Calculated properties

BaY2S3 (P-3m1) | TM | formation energy per atom: -2.19 eV atom⁻¹
Ti2TaW3 (Cmmm) | TM | formation energy per atom: 0.04 eV atom⁻¹
RuTaSi (Cmcm) | HSE06 (remark: doubtful: it includes the strain energy of another functional's geometry) | formation energy per atom: -0.67 eV atom⁻¹
ScTiNi4Al2 (P4/mmm) | PBEsol | formation energy per atom: -0.65 eV atom⁻¹
V2H (C222) | HSE06 | formation energy per atom: -0.25 eV atom⁻¹
ordered IrCo2Al0.5Ga2.5 (I4/mmm) | HSE06 (remark: doubtful) | formation energy per atom: -0.39 eV atom⁻¹
Cd4SnSe2Te3 (R3m) | LDA (remark: doubtful: it includes the strain energy of another functional's geometry) | formation energy per atom: -0.35 eV atom⁻¹
WAlSe4 (Cmmm) | r²SCAN | formation energy per atom: -0.38 eV atom⁻¹
Pd3Na2 (Immm) | MACE-MPA-0 (machine-learned potential) | formation energy per atom: -0.02 eV atom⁻¹
HfZrCu (P4/nmm) | revTPSS (remark: doubtful: it includes the strain energy of another functional's geometry) | formation energy per atom: -0.14 eV atom⁻¹
ordered SnMgS1.5Se0.5 (Pmm2) | PBEsol | formation energy per atom: -0.69 eV atom⁻¹
NbSi3CGe3 (R3m) | MS-PBEl (remark: doubtful: it includes the strain energy of another functional's geometry) | formation energy per atom: 0.25 eV atom⁻¹
SnSc3O (Pm-3m) | r²SCAN | formation energy per atom: -1.64 eV atom⁻¹
Sc2CdO (R3m) | MACE-MPA-0 (machine-learned potential) | formation energy per atom: -1.62 eV atom⁻¹
NiRuSc2 (P4/mmm) | LDA | formation energy per atom: -0.59 eV atom⁻¹
Ba3SrZn2As2Sb2 (Pm) | HSE06 | formation energy per atom: -1.03 eV atom⁻¹
In3GaB2As6 (P3m1) | r²SCAN+D4 | formation energy per atom: 0.00 eV atom⁻¹
Cd2Si2P3Bi (C2) | PBEsol | formation energy per atom: -0.05 eV atom⁻¹
In2PdLaSi (Imm2) | LDA (remark: doubtful: it includes the strain energy of another functional's geometry) | formation energy per atom: -0.58 eV atom⁻¹
Mg3LiTlO4 (Cm) | LDA | formation energy per atom: -2.39 eV atom⁻¹
Ba2As (Fm-3m) | PBEsol | formation energy per atom: -0.92 eV atom⁻¹
Ga2NiRuCa (I-4m2) | r²SCAN+rVV10 | formation energy per atom: -0.42 eV atom⁻¹
TiNb3W2Al2 (I4mm) | PBEsol | formation energy per atom: -0.17 eV atom⁻¹
Cu3Ge (P63/mmc) | rVV10 (remark: doubtful: it includes the strain energy of another functional's geometry) | formation energy per atom: 0.06 eV atom⁻¹